Relaxed structures from a DFT study of a Si vacancy near the interface of HfO2 on Si(001)

They can include metastable forms and reference structures, such as a clean host or a free molecule. Learned potentials proposed many of the starting structures, and made any amorphous part.

A periodic cell (H4Hf39O90Si103, charge +2), relaxed in r2SCAN:
236
Lattice="10.8885 0 0 0 10.8885 0 -0.3885 -0.5417 31.6355" pbc="T T T"
O 1.182 9.153 0.123
O 1.321 4.059 0.156
Si 5.351 10.475 0.344
Si 2.463 2.894 0.442
Si 0.001 10.259 0.386
Si 7.65 3.049 0.59
Si 0.086 5.056 0.634
Si 2.349 8.122 0.624
Si 6.848 7.851 0.93
Si 6.24 5.01 0.967
Si 1.209 1.137 1.631
Si 9.133 9.08 1.631
Si 6.627 1.179 1.655
Si 4.114 4.033 1.78
Si 3.856 9.445 1.819
Si 9.458 3.806 1.894
Si 1.216 6.6 1.947
O 6.999 5.747 2.254
Si 5.406 8.118 2.935
Si 8.059 10.704 3.007
Si 10.827 2.425 3.147
Si 5.293 2.493 3.139
Si 10.622 7.959 3.142
Si 2.519 10.799 3.149
Si 2.695 5.288 3.191
Si 8.111 5.066 3.329
Si 4.104 6.676 4.417
Si 6.686 9.415 4.434
Si 9.42 1.109 4.478
Si 3.912 1.204 4.534
Si 1.274 3.887 4.48
Si 1.173 9.345 4.456
Si 6.682 3.755 4.609
Si 9.361 6.616 4.571
Si 2.635 8.002 5.772
Si 5.313 10.721 5.846
Si 8.081 2.441 5.915
Si 2.59 2.573 5.906
Si 10.785 5.247 5.854
Si 5.351 5.266 5.859
Si 8.003 8.035 5.856
Si 10.752 10.681 5.884
Si 1.211 1.199 7.23
Si 9.418 3.896 7.218
Si 1.271 6.639 7.194
Si 6.676 6.661 7.225
Si 3.939 9.366 7.194
Si 6.673 1.149 7.274
Si 3.955 3.948 7.253
Si 9.376 9.355 7.258
Si 5.326 2.571 8.604
Si 10.764 2.571 8.607
Si 2.594 5.302 8.625
Si 8.064 5.301 8.553
Si 5.29 8.011 8.579
Si 10.776 7.999 8.579
Si 2.592 10.737 8.562
Si 8.028 10.705 8.654
Si 6.697 3.977 9.931
Si 1.242 9.392 9.937
Si 3.923 1.212 9.952
Si 9.394 1.236 9.973
Si 1.219 3.936 9.992
Si 9.408 6.638 9.958
Si 3.958 6.675 9.987
Si 6.626 9.359 9.989
Si -0.095 -0.11 11.3
Si 5.26 -0.134 11.341
Si 8.054 2.653 11.311
Si 5.336 5.303 11.331
Si 7.992 7.972 11.311
Si 2.595 8.059 11.329
Si 2.585 2.573 11.35
Si -0.127 5.312 11.367
Si 9.377 9.404 12.547
Si 6.604 1.343 12.598
Si 3.962 3.948 12.689
Si 1.265 6.693 12.697
Si 1.228 1.237 12.758
Si 9.395 3.978 12.765
Si 6.655 6.638 12.767
Si 3.907 9.406 12.763
Si 8.011 -0.041 13.777
Si 10.716 8.086 13.937
Si -0.09 2.649 14.136
Si 5.298 2.631 14.114
Si 2.672 5.338 14.064
Si 5.256 8.01 14.109
Si 2.572 -0.098 14.18
Si 8.023 5.299 14.182
Si 6.694 9.536 15.143
Si 9.261 1.253 15.259
Si 9.475 6.724 15.391
Si 1.133 9.371 15.426
Si 1.324 4.041 15.499
Si 3.977 1.265 15.563
Si 6.611 3.974 15.598
Si 3.941 6.662 15.606
Si 8.139 8.315 16.44
Si 2.003 7.561 16.635
Si 10.34 10.571 16.564
Si 5.576 -0.042 16.74
Si 7.719 2.245 16.75
Si 0.341 5.827 16.691
Si 2.926 2.943 16.89
Si 5.16 5.177 17.106
O 9.191 9.464 17.224
O 6.685 1.056 17.321
O 7.014 7.646 17.369
O 4.047 3.992 17.607
H 8.438 2.783 17.933
O 10.566 0.45 18.02
H 2.196 7.974 18.045
O 5.014 9.902 17.99
O -0.042 5.422 18.215
O 2.336 2.358 18.308
O 5.724 5.768 18.539
Hf 5.951 8.053 19.009
Hf 9.176 10.3 19.309
O 7.658 9.065 19.434
Hf 0.946 1.456 19.455
O 3.885 7.973 19.595
O 1.641 10.363 19.565
Hf 3.651 10.074 19.715
O 10.534 2.903 19.812
O 8.041 0.968 19.927
O 4.28 1.147 19.949
O 8.555 6.235 19.882
Hf 10.083 4.93 19.962
O 5.921 3.093 20.064
Hf 3.881 3.257 20.157
O 10.053 8.833 20.345
Hf 6.789 5.041 20.444
O 2.434 4.653 20.483
O 8.458 3.854 20.65
O 5.44 9.835 20.675
O 10.443 0.458 20.799
Hf 6.195 1.015 20.794
O 6.472 7.204 20.753
O 2.044 2.067 21.074
O 4.768 5.165 21.058
Hf 3.282 6.725 21.139
Hf 8.327 7.924 21.19
Hf 9.169 2.099 21.39
Hf 0.808 9.68 21.492
O 0.294 5.365 21.562
O 1.463 7.743 21.596
O 2.899 10.164 21.654
O 7.577 9.97 21.938
O 7.268 2.053 22.224
O 4.002 3.001 22.239
Hf 1.631 3.913 22.281
O 4.383 7.758 22.353
O 6.853 5.032 22.524
O 9.088 6.443 22.463
O -0.268 2.932 22.584
O 5.2 0.599 22.667
Hf 3.159 0.985 22.715
Hf 5.653 9.215 22.752
O 2.964 5.574 22.924
O 10.147 8.835 22.912
Hf 0.111 6.858 23.011
Hf 4.941 4.663 23.179
O 1 -0.131 23.294
O 7.354 8.044 23.305
O 9.17 0.873 23.459
O 2.007 2.358 23.699
Hf 8.575 9.851 23.742
Hf 0.168 1.617 24.111
Hf 6.737 1.594 24.123
O 0.825 5.164 24.108
Hf 7.783 6.098 24.051
O 1.6 7.839 24.368
O 3.25 -0.188 24.461
O 5.914 3.387 24.508
O 6.595 10.468 24.467
O 5.675 6.078 24.564
O 4.928 8.647 24.814
O 9.876 6.749 24.878
O 3.576 4.367 24.958
Hf 2.556 6.138 24.991
Hf 1.559 9.706 25.229
O 8.498 4.52 25.314
O 5.064 1.41 25.561
O 0.257 2.991 25.615
O 0.664 0.534 25.824
O 7.938 1.639 25.819
Hf 10.511 4.936 25.819
O 8.712 9.694 25.757
O 7.588 7.091 25.938
Hf 4.688 10.378 25.87
Hf 5.629 7.339 26.129
Hf 4.424 3.181 26.187
O 1.407 5.797 26.619
O 3.7 6.804 26.595
Hf 9.351 7.859 26.601
O 0.24 8.871 26.69
O 2.955 9.639 26.77
Hf 7.764 3.39 26.913
O 6.064 9.296 27.14
O 5.824 4.28 27.155
Hf 7.924 -0.059 27.35
Hf 0.344 1.89 27.393
O 9.711 3.446 27.442
O 2.858 2.938 27.486
O 9.885 6.093 27.566
O 9.711 0.624 27.903
O 4.42 0.488 28.026
O 6.945 1.776 28.029
O 8.849 8.991 28.241
Hf 2.461 6.798 28.283
O 6.261 6.891 28.437
O 1.322 0.337 28.532
Hf -0.167 9.783 28.686
O 7.841 4.426 28.845
Hf 2.972 10.101 28.761
O 0.622 3.091 29.029
Hf 10.182 4.722 29.046
O 3.795 5.409 29.026
O 4.036 8.338 28.965
O 1.507 8.575 28.988
Hf 5.932 4.961 29.085
Hf 5.964 8.697 29.145
O 6.923 -0.375 29.277
Hf 2.582 3.699 29.284
O 1.272 5.46 29.258
Hf 5.619 1.247 29.396
O 5.068 3.19 29.684
O 4.475 -0.362 30.502
O 10.126 10.2 30.534
O 2.74 2.14 30.608
H 7.546 2.247 30.766
O 9.811 5.061 30.954
H 2.644 6.971 31.082
O 5.919 8.551 31.443
O 6.064 5.87 31.597

A periodic cell (H4Hf39O90Si103, charge +1, net moment 1 μB), relaxed in r2SCAN:
236
Lattice="10.8885 0 0 0 10.8885 0 -0.3885 -0.5417 31.6355" pbc="T T T"
Si 5.274 10.379 0.038
O 1.36 4.19 0.261
O 1.359 9.317 0.256
O 6.163 0.843 0.4
Si 2.538 3.071 0.537
Si 0.061 10.294 0.457
Si 0.145 5.226 0.669
Si 2.494 8.232 0.729
Si 7.779 3.392 0.809
Si 6.214 5.24 0.776
Si 1.268 1.265 1.673
Si 6.846 1.505 1.791
Si 9.202 9.103 1.85
Si 4.211 4.189 1.868
Si 4.088 9.505 1.866
Si 1.298 6.745 2.009
Si 7.261 7.116 1.967
Si 9.559 4.124 2.066
Si 2.677 0.022 3.145
Si 8.108 10.823 3.096
Si 0.005 2.594 3.207
Si 5.38 2.683 3.236
Si 5.518 8.171 3.192
Si 2.765 5.424 3.265
Si 10.78 8.101 3.304
Si 8.248 5.528 3.406
Si 9.476 1.27 4.526
Si 1.314 9.53 4.531
Si 4.006 1.348 4.583
Si 1.36 4.019 4.556
Si 6.774 4.072 4.573
Si 4.11 6.817 4.57
Si 6.763 9.574 4.584
Si 9.558 6.803 4.796
Si -0.062 -0.045 5.933
Si 5.38 -0.001 5.945
Si 8.134 2.671 5.902
Si 2.686 8.158 5.9
Si 2.673 2.693 5.969
Si 0.037 5.367 6
Si 5.409 5.422 5.952
Si 8.105 8.202 5.985
Si 1.278 1.338 7.287
Si 6.748 1.351 7.299
Si 9.487 4.028 7.282
Si 4.03 4.069 7.317
Si 1.36 6.781 7.317
Si 6.749 6.806 7.3
Si 4.016 9.512 7.28
Si 9.471 9.523 7.342
Si 2.641 -0.028 8.633
Si 8.12 5.419 8.62
Si 8.088 -0.014 8.694
Si -0.071 2.687 8.671
Si 5.384 2.698 8.678
Si 2.679 5.418 8.711
Si -0.059 8.125 8.669
Si 5.355 8.139 8.655
Si 3.972 1.33 10.005
Si 9.451 1.357 10.033
Si 1.273 4.049 10.041
Si 6.75 4.094 9.989
Si 9.453 6.754 10.018
Si 1.298 9.508 10.001
Si 6.689 9.498 10.025
Si 4.031 6.788 10.053
Si -0.059 -0.013 11.359
Si 5.296 -0.038 11.392
Si 2.621 2.671 11.411
Si 8.093 2.751 11.367
Si -0.091 5.405 11.421
Si 5.386 5.399 11.398
Si 2.635 8.149 11.383
Si 8.026 8.082 11.365
Si 6.636 1.433 12.63
Si 9.418 9.491 12.593
Si 4.003 4.037 12.732
Si 1.303 6.772 12.734
Si 1.257 1.324 12.803
Si 9.428 4.062 12.806
Si 6.694 6.731 12.816
Si 3.94 9.49 12.797
Si 8.032 0.033 13.823
Si -0.15 8.145 13.98
Si 2.694 5.408 14.111
Si 2.588 -0.038 14.213
Si -0.08 2.716 14.182
Si 5.323 2.693 14.154
Si 8.043 5.361 14.227
Si 5.266 8.076 14.151
Si 6.702 9.598 15.153
Si 9.271 1.32 15.307
Si 9.497 6.769 15.418
Si 1.335 4.097 15.515
Si 1.153 9.422 15.454
Si 3.993 1.312 15.567
Si 6.632 4.022 15.628
Si 3.957 6.725 15.646
Si 8.112 8.331 16.457
Si 10.33 10.59 16.573
Si 0.358 5.869 16.738
Si 2.015 7.617 16.673
Si 5.567 -0.019 16.765
Si 7.713 2.284 16.809
Si 2.916 2.962 16.904
Si 5.156 5.199 17.118
O 9.181 9.471 17.2
O 6.664 1.094 17.326
O 6.96 7.639 17.32
O 4.035 4.018 17.566
O 10.545 0.435 18.024
H 8.413 2.815 18.002
O 4.989 9.886 17.951
H 2.196 8.044 18.076
O -0.02 5.415 18.234
O 2.325 2.329 18.283
O 5.726 5.757 18.543
Hf 5.944 7.995 19.047
Hf 9.184 10.233 19.315
O 7.682 8.975 19.395
Hf 0.951 1.401 19.459
O 1.62 10.291 19.516
O 3.873 7.88 19.565
Hf 3.623 9.988 19.696
O 10.523 2.836 19.766
O 8.533 6.146 19.839
O 8.028 0.891 19.879
O 4.272 1.055 19.909
O 5.923 3.009 20.018
Hf 10.066 4.855 19.968
Hf 3.888 3.169 20.2
O 10.07 8.74 20.302
O 2.423 4.551 20.47
Hf 6.785 4.952 20.453
O 8.454 3.768 20.646
O 5.446 9.72 20.602
O 10.434 0.379 20.776
Hf 6.183 0.902 20.762
O 6.478 7.133 20.763
O 4.761 5.056 21.04
O 2.031 1.966 21.062
Hf 3.269 6.607 21.128
Hf 8.348 7.848 21.189
Hf 9.145 2.005 21.378
O 0.294 5.275 21.54
Hf 0.799 9.571 21.467
O 1.459 7.639 21.572
O 2.887 10.064 21.613
O 7.591 9.867 21.88
O 7.247 1.935 22.177
O 3.991 2.874 22.225
Hf 1.606 3.808 22.281
O 4.36 7.659 22.305
O 9.079 6.33 22.417
O 10.599 2.829 22.543
O 6.849 4.919 22.493
O 5.181 0.463 22.615
Hf 3.14 0.868 22.719
Hf 5.654 9.09 22.727
O 2.969 5.427 22.922
O 10.119 8.724 22.858
Hf 0.101 6.754 23.006
O 0.973 -0.245 23.241
Hf 4.955 4.521 23.211
O 7.367 7.948 23.261
O 9.139 0.775 23.42
O 1.977 2.253 23.67
Hf 8.552 9.748 23.734
Hf 7.782 5.982 24.026
Hf 0.137 1.497 24.081
Hf 6.72 1.477 24.092
O 0.796 5.032 24.064
O 1.568 7.705 24.334
O 3.197 -0.282 24.427
O 5.913 3.234 24.394
O 6.584 10.341 24.399
O 5.671 5.979 24.49
O 4.9 8.549 24.716
O 9.859 6.646 24.848
Hf 2.547 5.976 24.957
O 3.6 4.219 25.067
O 8.486 4.402 25.247
Hf 1.508 9.571 25.209
O 5.031 1.311 25.536
O 0.185 2.872 25.537
O 8.705 9.592 25.73
O 0.617 0.416 25.785
O 7.895 1.493 25.797
Hf 10.468 4.815 25.793
Hf 4.649 10.253 25.824
O 7.572 7.003 25.86
Hf 5.601 7.235 26.068
Hf 4.334 2.98 26.373
O 3.645 6.75 26.486
O 1.363 5.68 26.565
Hf 9.317 7.75 26.591
O 0.204 8.753 26.675
O 2.903 9.469 26.679
Hf 7.754 3.264 26.885
O 5.894 4.163 26.889
O 6.024 9.157 27.026
Hf 7.891 -0.146 27.329
O 2.46 2.694 27.339
Hf 0.39 1.826 27.355
O 9.743 3.382 27.383
O 9.838 5.988 27.544
O 4.346 0.309 27.869
O 9.682 0.514 27.889
O 6.941 1.675 28.045
Hf 2.377 6.698 28.17
O 6.172 6.701 28.219
O 8.795 8.878 28.235
O 1.278 0.219 28.519
Hf -0.236 9.703 28.702
Hf 2.895 9.92 28.697
O 4.684 2.933 28.811
O 7.793 4.285 28.765
O 3.672 5.261 28.755
O 3.986 8.175 28.849
Hf 5.817 4.821 28.897
Hf 10.104 4.619 29.05
O 1.425 8.453 28.977
O 0.499 2.952 29.118
Hf 5.935 8.48 29.077
O 6.753 10.382 29.131
Hf 2.475 3.595 29.159
O 1.197 5.356 29.188
Hf 5.463 1.082 29.272
O 4.08 -0.392 30.366
O 10.115 10.089 30.585
O 2.848 2.352 30.716
O 5.603 5.022 30.845
H 7.651 2.478 31.005
O 9.838 5.109 30.967
O 5.781 8.622 31.094
H 2.718 7.046 31.166

A periodic cell (H4Hf39O90Si103, charge +1, net moment 1 μB), relaxed in r2SCAN:
236
Lattice="10.8885 0 0 0 10.8885 0 -0.3885 -0.5417 31.6355" pbc="T T T"
O 1.277 9.341 0.187
O 1.246 4.14 0.276
Si 0.126 10.492 0.392
Si 2.447 3.05 0.551
Si 0.014 5.162 0.644
Si 7.258 9.048 0.607
Si 5.453 10.687 0.563
Si 7.564 3.029 0.699
Si 2.37 8.225 0.681
Si 6.122 4.941 0.835
Si 1.242 1.302 1.697
Si 9.28 9.535 1.784
Si 6.555 1.35 1.949
Si 9.369 3.93 1.907
Si 4.065 4.155 1.873
Si 3.906 9.519 1.881
O 6.877 5.888 1.996
Si 1.142 6.738 1.964
Si 2.511 -0.004 3.2
Si 8.051 0.051 3.227
Si 10.781 2.585 3.183
Si 7.926 5.286 3.172
Si 2.634 5.449 3.24
Si 10.593 8.117 3.195
Si 5.3 8.272 3.239
Si 5.188 2.677 3.309
Si 1.225 4.035 4.522
Si 9.238 6.752 4.522
Si 1.129 9.488 4.524
Si 3.845 1.309 4.626
Si 9.406 1.341 4.619
Si 6.615 3.998 4.636
Si 3.986 6.807 4.571
Si 6.699 9.558 4.578
Si 10.689 5.397 5.845
Si 5.261 -0.029 5.942
Si 7.978 8.138 5.941
Si 2.54 8.151 5.888
Si 10.713 -0.058 5.959
Si 2.519 2.698 5.964
Si 8.013 2.673 5.968
Si 5.28 5.413 5.962
Si 1.173 6.755 7.244
Si 1.171 1.325 7.305
Si 6.636 1.312 7.318
Si 3.9 4.053 7.315
Si 9.374 4.062 7.278
Si 6.629 6.789 7.305
Si 3.898 9.488 7.276
Si 9.347 9.476 7.316
Si 2.552 -0.029 8.632
Si 8.017 5.429 8.625
Si 5.245 8.129 8.649
Si 10.721 8.114 8.649
Si 7.983 -0.055 8.685
Si 5.273 2.688 8.669
Si 10.71 2.697 8.652
Si 2.524 5.411 8.661
Si 3.888 1.317 10.016
Si 9.355 1.341 10.01
Si 1.175 4.037 10.038
Si 6.66 4.08 9.981
Si 3.909 6.768 10.024
Si 9.361 6.752 10.027
Si 1.209 9.492 9.987
Si 6.591 9.476 10.032
Si -0.136 -0.015 11.335
Si 8.014 2.742 11.348
Si 5.224 -0.042 11.389
Si 2.54 2.671 11.398
Si 5.291 5.394 11.369
Si 10.719 5.402 11.411
Si 2.556 8.144 11.368
Si 7.945 8.08 11.364
Si 6.577 1.423 12.631
Si 9.349 9.491 12.588
Si 3.934 4.029 12.727
Si 1.237 6.765 12.73
Si 1.189 1.316 12.793
Si 9.362 4.051 12.797
Si 6.615 6.721 12.803
Si 3.876 9.478 12.793
Si 7.985 0.043 13.81
Si 10.683 8.144 13.96
Si 5.266 2.693 14.136
Si 2.645 5.41 14.1
Si 5.215 8.078 14.144
Si 2.537 -0.036 14.197
Si -0.128 2.719 14.171
Si 7.988 5.363 14.204
Si 6.678 9.591 15.149
Si 9.236 1.317 15.304
Si 9.461 6.76 15.41
Si 1.114 9.414 15.434
Si 1.309 4.087 15.519
Si 3.958 1.301 15.569
Si 6.592 4.017 15.609
Si 3.918 6.719 15.646
Si 8.107 8.338 16.431
Si 10.318 10.595 16.558
Si 5.552 -0.016 16.748
Si 0.331 5.86 16.717
Si 1.975 7.613 16.663
Si 7.681 2.289 16.791
Si 2.911 2.962 16.897
Si 5.146 5.201 17.108
O 9.169 9.482 17.2
O 6.635 1.104 17.334
O 6.966 7.645 17.319
O 4.035 4.012 17.591
O 10.572 0.427 18.021
H 8.379 2.835 17.982
O 5 9.892 17.961
H 2.146 8.043 18.069
O -0.02 5.406 18.228
O 2.358 2.333 18.307
O 5.741 5.753 18.534
Hf 5.973 7.999 19.028
Hf 9.209 10.231 19.307
O 7.713 8.971 19.396
Hf 0.979 1.39 19.452
O 1.664 10.294 19.528
O 3.905 7.896 19.558
Hf 3.668 9.997 19.691
O 10.559 2.831 19.785
O 8.569 6.141 19.835
O 8.07 0.9 19.893
O 4.3 1.067 19.937
O 5.956 3.01 20.026
Hf 10.108 4.849 19.965
Hf 3.912 3.177 20.143
O 10.112 8.742 20.288
Hf 6.826 4.959 20.431
O 2.466 4.564 20.457
O 5.487 9.739 20.613
O 8.492 3.769 20.651
O 10.475 0.374 20.786
Hf 6.225 0.936 20.765
O 6.517 7.134 20.752
O 4.803 5.07 21.02
O 2.061 1.966 21.064
Hf 3.309 6.621 21.102
Hf 8.393 7.839 21.166
Hf 9.202 2.01 21.384
O 0.348 5.259 21.542
Hf 0.841 9.576 21.464
O 1.502 7.643 21.551
O 2.93 10.064 21.624
O 7.653 9.857 21.872
O 7.305 1.948 22.196
O 4.007 2.91 22.198
Hf 1.676 3.805 22.276
O 4.416 7.656 22.301
O 9.143 6.322 22.405
O 6.89 4.92 22.487
O 5.24 0.486 22.625
O -0.223 2.824 22.567
Hf 3.206 0.873 22.699
Hf 5.715 9.086 22.705
O 10.177 8.713 22.837
O 3.005 5.477 22.894
Hf 0.164 6.749 22.982
Hf 4.977 4.558 23.155
O 7.42 7.933 23.247
O 1.039 -0.259 23.274
O 9.208 0.771 23.425
O 2.054 2.242 23.683
Hf 8.625 9.742 23.708
Hf 7.854 5.981 24.011
Hf 0.211 1.492 24.093
Hf 6.801 1.471 24.11
O 0.872 5.043 24.073
O 1.633 7.742 24.322
O 5.842 3.196 24.388
O 6.672 10.338 24.381
O 3.311 -0.263 24.455
O 5.759 5.939 24.518
O 4.977 8.536 24.726
O 9.944 6.636 24.833
O 3.628 4.286 24.964
Hf 2.598 6.035 24.954
Hf 1.64 9.599 25.218
O 8.54 4.397 25.262
O 5.196 1.258 25.609
O 0.298 2.874 25.561
O 8.832 9.603 25.709
O 0.762 0.429 25.798
O 7.986 1.518 25.795
Hf 10.537 4.808 25.785
O 7.675 7.025 25.839
Hf 4.781 10.225 25.844
Hf 5.7 7.204 26.069
Hf 4.428 3.012 26.167
O 3.71 6.78 26.518
O 1.445 5.682 26.578
Hf 9.436 7.764 26.558
O 0.34 8.755 26.684
O 3.044 9.496 26.756
Hf 7.824 3.273 26.933
O 5.888 4.051 27.012
O 6.192 9.148 27.01
Hf 8.041 -0.148 27.332
Hf 0.513 1.824 27.365
O 2.705 2.709 27.361
O 9.817 3.367 27.395
O 9.929 5.988 27.527
O 9.851 0.501 27.851
O 4.523 0.31 27.993
O 7.162 1.66 28.09
O 6.199 6.654 28.131
Hf 2.458 6.669 28.193
O 8.948 8.872 28.216
O 1.446 0.22 28.542
Hf -0.07 9.7 28.683
Hf 3.093 9.946 28.74
O 7.865 4.304 28.785
O 3.784 5.273 28.828
Hf 10.211 4.625 29.026
Hf 6.198 8.443 29.034
O 1.605 8.454 28.98
O 0.641 2.971 29.071
Hf 5.902 4.82 29.054
O 4.23 8.297 29.098
Hf 2.632 3.568 29.19
O 1.3 5.349 29.209
O 6.976 10.343 29.166
Hf 5.703 1.103 29.341
O 4.897 2.959 29.265
O 10.197 10.253 30.511
O 4.619 -0.217 30.679
O 2.752 2.283 30.744
O 6.932 7.801 30.813
H 7.401 2.061 30.891
O 9.816 5.105 30.908
O 5.73 5.127 31.037
H 2.637 7.038 31.147

A periodic cell (H4Hf39O90Si103), relaxed in r2SCAN:
236
Lattice="10.8885 0 0 0 10.8885 0 -0.3885 -0.5417 31.6355" pbc="T T T"
O 1.378 9.259 0.148
Si 5.408 10.496 0.221
O 1.243 4.081 0.269
Si 0.195 10.368 0.297
Si 2.488 3.034 0.505
Si 0.024 5.112 0.669
Si 2.425 8.125 0.694
Si 7.54 3.122 0.751
Si 6.109 5.106 0.784
O 9.713 9.597 0.768
Si 1.275 1.19 1.658
Si 6.572 1.181 1.703
Si 4.03 9.377 1.83
Si 4.115 4.109 1.886
Si 9.384 3.928 1.97
Si 1.185 6.651 1.996
Si 7.135 6.95 2.015
Si 8.946 8.878 2.038
Si 2.618 10.774 3.137
Si 5.274 2.53 3.195
Si 10.788 2.471 3.152
Si 5.398 8.029 3.217
Si 7.912 10.696 3.159
Si 2.648 5.331 3.269
Si 10.677 7.946 3.35
Si 8.134 5.334 3.398
Si 9.38 1.141 4.503
Si 1.246 3.9 4.538
Si 1.219 9.412 4.531
Si 3.921 1.219 4.59
Si 6.667 3.903 4.569
Si 3.994 6.698 4.595
Si 6.623 9.426 4.643
Si 9.448 6.624 4.803
Si 8.053 2.542 5.898
Si 2.582 2.586 5.947
Si 5.32 5.292 5.94
Si 2.591 8.055 5.915
Si 10.74 10.737 5.921
Si -0.048 5.239 6.015
Si 8.021 8.063 5.988
Si 5.279 10.775 5.982
Si 1.197 1.233 7.285
Si 6.68 1.234 7.314
Si 9.401 3.906 7.293
Si 3.945 3.954 7.317
Si 1.275 6.673 7.328
Si 6.662 6.68 7.304
Si 3.92 9.404 7.309
Si 9.396 9.406 7.335
Si 2.565 -0.115 8.639
Si 8.052 5.319 8.62
Si 8.031 -0.121 8.694
Si 5.32 2.602 8.674
Si 10.752 2.588 8.672
Si 2.615 5.323 8.708
Si 5.287 8.038 8.655
Si 10.762 8.032 8.671
Si 3.915 1.239 10.011
Si 9.395 1.259 10.04
Si 1.213 3.959 10.044
Si 6.691 4.002 9.996
Si 9.39 6.663 10.021
Si 1.235 9.418 10.011
Si 6.632 9.401 10.03
Si 3.972 6.694 10.062
Si -0.102 -0.091 11.363
Si 5.255 -0.113 11.384
Si 2.579 2.598 11.403
Si 8.051 2.674 11.361
Si -0.133 5.333 11.413
Si 5.343 5.324 11.398
Si 7.981 8.003 11.362
Si 2.595 8.077 11.382
Si 6.601 1.361 12.633
Si 9.374 9.419 12.597
Si 3.961 3.967 12.735
Si 1.262 6.708 12.737
Si 1.225 1.256 12.805
Si 9.392 3.995 12.806
Si 6.657 6.662 12.821
Si 3.909 9.421 12.802
Si 8.007 -0.021 13.809
Si 10.714 8.092 13.974
Si 5.299 2.642 14.143
Si 2.669 5.356 14.1
Si 2.573 -0.088 14.209
Si -0.096 2.666 14.174
Si 8.026 5.312 14.22
Si 5.251 8.026 14.151
Si 6.7 9.546 15.164
Si 9.257 1.267 15.291
Si 9.483 6.723 15.426
Si 1.139 9.375 15.448
Si 1.325 4.05 15.522
Si 3.982 1.267 15.577
Si 6.614 3.979 15.622
Si 3.94 6.676 15.64
Si 8.134 8.308 16.453
Si 10.341 10.567 16.567
Si 0.352 5.83 16.722
Si 2.003 7.571 16.667
Si 5.575 -0.042 16.751
Si 7.713 2.251 16.785
Si 2.927 2.938 16.892
Si 5.158 5.176 17.115
O 9.197 9.454 17.216
O 6.672 1.064 17.336
O 6.997 7.626 17.353
O 4.045 3.989 17.591
O 10.572 0.434 18.017
H 8.429 2.79 17.967
O 5.011 9.878 17.969
H 2.184 7.99 18.074
O -0.016 5.413 18.238
O 2.337 2.327 18.287
O 5.727 5.753 18.541
Hf 5.959 8.024 19.026
Hf 9.199 10.266 19.307
O 7.685 9.024 19.405
Hf 0.964 1.431 19.455
O 1.653 10.327 19.532
O 3.895 7.925 19.575
Hf 3.66 10.037 19.7
O 10.544 2.871 19.774
O 8.063 0.939 19.89
O 4.308 1.103 19.916
O 8.561 6.19 19.851
O 5.951 3.053 20.034
Hf 10.094 4.895 19.978
Hf 3.915 3.215 20.182
O 10.083 8.785 20.314
Hf 6.809 4.995 20.446
O 2.461 4.609 20.47
O 5.466 9.774 20.629
O 8.479 3.815 20.656
O 6.495 7.166 20.748
O 10.462 0.417 20.778
Hf 6.22 0.95 20.771
O 2.065 2.021 21.054
O 4.794 5.112 21.05
Hf 3.313 6.67 21.133
Hf 8.355 7.891 21.175
Hf 9.183 2.049 21.381
O 0.332 5.336 21.545
Hf 0.838 9.633 21.469
O 1.498 7.699 21.569
O 2.928 10.117 21.623
O 7.605 9.944 21.886
O 7.282 1.995 22.192
O 4.022 2.944 22.225
Hf 1.654 3.873 22.277
O 4.399 7.722 22.326
O 9.121 6.406 22.423
O -0.242 2.894 22.535
O 6.882 4.984 22.503
O 5.215 0.534 22.628
Hf 3.174 0.932 22.714
Hf 5.677 9.171 22.747
O 3.011 5.5 22.926
O 10.176 8.805 22.871
Hf 0.146 6.829 22.999
O 1.049 -0.164 23.238
Hf 4.984 4.601 23.213
O 7.398 8.02 23.253
O 9.208 0.829 23.389
O 2.026 2.324 23.671
Hf 8.598 9.819 23.714
Hf 7.815 6.064 24.021
Hf 0.185 1.567 24.071
Hf 6.746 1.554 24.102
O 0.854 5.126 24.068
O 1.636 7.8 24.325
O 3.284 -0.216 24.436
O 5.921 3.311 24.433
O 6.635 10.422 24.416
O 5.715 6.062 24.508
O 9.916 6.74 24.846
O 4.964 8.618 24.758
Hf 2.605 6.081 24.964
O 3.643 4.325 25.066
O 8.546 4.496 25.224
Hf 1.604 9.66 25.213
O 0.236 2.964 25.511
O 5.094 1.383 25.579
O 8.775 9.681 25.713
O 0.697 0.499 25.769
O 7.97 1.603 25.757
Hf 10.528 4.915 25.782
O 7.631 7.082 25.869
Hf 4.72 10.327 25.866
Hf 5.669 7.312 26.11
Hf 4.423 3.095 26.354
O 3.697 6.859 26.514
O 1.421 5.781 26.57
Hf 9.376 7.842 26.584
O 0.288 8.82 26.652
O 2.979 9.581 26.733
Hf 7.819 3.378 26.862
O 5.961 4.309 26.889
O 6.112 9.244 27.058
Hf 7.984 -0.042 27.305
Hf 0.484 1.94 27.32
O 2.536 2.812 27.307
O 9.803 3.489 27.359
O 9.892 6.089 27.537
O 9.776 0.634 27.826
O 4.454 0.384 27.917
O 7.032 1.788 27.995
Hf 2.434 6.805 28.185
O 8.898 9 28.22
O 6.253 6.825 28.291
O 1.415 0.345 28.451
Hf -0.104 9.83 28.599
O 4.742 3.033 28.765
O 7.852 4.378 28.75
O 3.736 5.377 28.767
Hf 3.019 10.057 28.773
Hf 5.885 4.928 28.909
Hf 10.163 4.705 29.033
O 4.107 8.338 28.952
O 1.544 8.579 28.963
O 6.886 -0.368 29.136
O 0.571 3.056 29.077
Hf 2.545 3.694 29.138
Hf 6.059 8.623 29.148
O 1.25 5.459 29.19
Hf 5.591 1.224 29.262
O 4.332 -0.147 30.513
O 10.392 10.345 30.453
O 2.83 2.426 30.683
H 7.356 2.333 30.888
O 5.586 4.958 30.855
O 9.808 5.086 30.947
H 2.649 6.879 31.163
O 5.962 8.81 31.169
